## c-BN, uniaxial strain ∥ [001]: +3.6%
HSE06 results
density: 3.461 g/cm³
mean distance to the nearest neighbour: 1.570 Å
shortest distance from N to its first shell of neighbours: 1.570 Å
longest distance from N to its first shell of neighbours: 1.570 Å
mean transverse strain: -0.570 %
expt.: unstrained BN (cubic, F-43m): density 3.48 g/cm³ (theoretical full density)

## Nb3Ru2Mo2 (R-3m)
r2SCAN results
density: 10.03 g/cm³
mean distance to the nearest neighbour: 2.721 Å
lattice constant a: 4.449 Å
lattice constant c: 19.49 Å
mean distance from the Ru site to its 14 nearest neighbours: 2.930 Å

## ordered HgSe₀.₇₅Te₀.₂₅ (#156)
r2SCAN results
density: 7.802 g/cm³
mean distance to the nearest neighbour: 2.698 Å
lattice constant a: 4.441 Å
lattice constant c: 14.54 Å
mean distance from the Hg site to its 4 nearest neighbours: 2.723 Å

## NaAg₂PoF (#123)
r2SCAN results
density: 7.523 g/cm³
mean distance to the nearest neighbour: 2.494 Å
mean distance from Na to its 2 nearest neighbours: 2.168 Å
mean distance from Ag to its 2 nearest neighbours: 2.437 Å

## Si₂GeC (#115)
r2SCAN results
density: 3.879 g/cm³
mean distance to the nearest neighbour: 2.075 Å
mean distance from C to its 4 nearest neighbours: 2.000 Å
mean distance from Ge to its 4 nearest neighbours: 2.299 Å

## MgWO4 (I41/a)
r2SCAN results
density: 6.896 g/cm³
mean distance to the nearest neighbour: 1.864 Å
lattice constant a: 4.937 Å
lattice constant c: 10.75 Å
mean distance from the Mg site to its 8 nearest neighbours: 2.259 Å
expt.: MgWO4 (P2/c): density 6.89 g/cm³

## Hf₃Ag (#123)
r2SCAN results
density: 12.84 g/cm³
mean distance to the nearest neighbour: 3.030 Å
lattice constant a: 3.159 Å
lattice constant c: 8.339 Å
mean distance from the Ag site to its 12 nearest neighbours: 3.056 Å

## BaGa₂H₆ (#160)
r²SCAN+D3(BJ) results
density: 3.263 g/cm³
mean distance to the nearest neighbour: 1.752 Å
lattice constant a: 5.233 Å
lattice constant c: 18.21 Å
mean distance from the Ba site to its 18 nearest neighbours: 3.189 Å

## Cd₂VO₄ (#12)
HSE06 results
density: 6.103 g/cm³
mean distance to the nearest neighbour: 1.965 Å
lattice constant a: 12.00 Å
lattice constant b: 3.172 Å
lattice constant c: 5.302 Å
β of the conventional cell: 113.6 °

## TiRuSi (#62)
r2SCAN results
density: 6.783 g/cm³
mean distance to the nearest neighbour: 2.486 Å
lattice constant a: 6.124 Å
lattice constant b: 3.974 Å
lattice constant c: 7.123 Å
mean distance from the Ru site to its 12 nearest neighbours: 2.723 Å

## Sn₃S₂I₂ (#12)
r2SCAN results
density: 4.611 g/cm³
mean distance to the nearest neighbour: 2.802 Å
lattice constant a: 13.44 Å
lattice constant b: 4.230 Å
lattice constant c: 8.667 Å
β of the conventional cell: 99.82 °

## Hf₂SnS₃Se₃ (#146)
r²SCAN+rVV10 results
density: 6.103 g/cm³
mean distance to the nearest neighbour: 2.580 Å
lattice constant a: 6.442 Å
lattice constant c: 18.37 Å
mean distance from the Sn site to its 6 nearest neighbours: 2.647 Å

## Ba₂MgSeO₆ (#225)
r2SCAN results
density: 6.223 g/cm³
mean distance to the nearest neighbour: 2.062 Å
lattice constant a: 7.968 Å
mean distance from the Mg site to its 6 nearest neighbours: 2.152 Å

## BaPdInSi₂ (#107)
r2SCAN results
density: 6.117 g/cm³
mean distance to the nearest neighbour: 2.730 Å
lattice constant a: 4.574 Å
lattice constant c: 10.76 Å
mean distance from the Si site to its 2 nearest neighbours: 2.471 Å

## PbGe₅ (#186)
r2SCAN results
density: 6.157 g/cm³
mean distance to the nearest neighbour: 2.507 Å
lattice constant a: 4.139 Å
lattice constant c: 20.74 Å
mean distance from the Pb site to its 4 nearest neighbours: 2.666 Å

## Ag₄In₃SnSb₄ (#6)
PBEsol results
density: 8.353 g/cm³
mean distance to the nearest neighbour: 2.932 Å
β of the conventional cell: 90.75 °
mean distance from In to its 15 nearest neighbours: 3.394 Å
mean distance from Sn to its 15 nearest neighbours: 3.402 Å

## MgSnO₃ (#62)
HSE06 results
density: 5.811 g/cm³
mean distance to the nearest neighbour: 2.034 Å
lattice constant a: 5.384 Å
lattice constant b: 7.718 Å
lattice constant c: 5.254 Å
mean distance from the Sn site to its 6 nearest neighbours: 2.059 Å

## Ga4InAs5 (I-4m2)
HSE06 results
density: 5.317 g/cm³
mean distance to the nearest neighbour: 2.484 Å
lattice constant a: 4.072 Å
lattice constant c: 28.94 Å
mean distance from the In site to its 4 nearest neighbours: 2.606 Å

## LaYCu₂ (#225)
r2SCAN results
density: 6.511 g/cm³
mean distance to the nearest neighbour: 3.086 Å
lattice constant a: 7.127 Å
mean distance from the Cu site to its 8 nearest neighbours: 3.086 Å

## In₂SSe₂ (#8)
r2SCAN results
density: 4.822 g/cm³
mean distance to the nearest neighbour: 2.539 Å
lattice constant a: 13.59 Å
lattice constant b: 4.046 Å
lattice constant c: 5.782 Å
β of the conventional cell: 114.6 °

## Nb2AlMo (P4/mmm)
r2SCAN results
density: 7.614 g/cm³
mean distance to the nearest neighbour: 2.790 Å
lattice constant a: 3.328 Å
lattice constant c: 6.079 Å
mean distance from the Al site to its 8 nearest neighbours: 2.824 Å

## MgHgTeSe (#25)
HSE06 results
density: 5.766 g/cm³
mean distance to the nearest neighbour: 2.675 Å
mean distance from Te to its 4 nearest neighbours: 2.792 Å
mean distance from Se to its 4 nearest neighbours: 2.659 Å

## Sc₃WRu₄ (#123)
r2SCAN results
density: 9.436 g/cm³
mean distance to the nearest neighbour: 2.693 Å
lattice constant a: 3.148 Å
lattice constant c: 12.84 Å
mean distance from the W site to its 8 nearest neighbours: 2.670 Å

## TlCdInI3Br3 (P1)
HSE06 results
density: 4.923 g/cm³
mean distance to the nearest neighbour: 2.860 Å
lattice constant a: 7.353 Å
lattice constant b: 7.382 Å
lattice constant c: 7.559 Å
mean distance from Br to its 2 nearest neighbours: 2.774 Å